First-principles data

monoclinic HfO2 (P21/c), Co on Hf's site, net spin 4 μB at charge -1 and 3 μB at charge -2 by HISS (remark: the host also self-traps holes; such values missed their lab check) => emission FWHM at 0 K for hole capture in charge state -2 0.53 eV